crystal & symmetry & functional & result \\
\hline
cubic Ca₁₂IrPb₄(110) & Im-3m, #229 & DFT-r2SCAN & surface energy 0.7 J/m2 \\
rhombohedral NaAsTe & R-3, #148 & DFT-HSE06 & computed least direct gap 1.67 eV; computed band gap with spin-orbit coupling 1.58 eV \\
triclinic Fe₉O₁₀ & P-1, #2 & r²SCAN+U & energy of formation -1.5 eV/atom \\
chalcopyrite CuBSe₂ & - & r²SCAN+rVV10 & shear modulus 55 GPa; Young's modulus 139 GPa \\